Calculated properties

crystal; symmetry; functional; result
Fe8Si; I4/mmm; r2SCAN; bulk modulus B 157 GPa
V3O7; C2/c, No. 15; r2SCAN+U; "calculated Kane energy E_P of the lowest direct interband transition 0.00 eV; calculated offset of the absorption edge above E_g 0.69 eV; birefringence (λ = 589 nm) 0.141; real refractive index (589 nm) 2.63"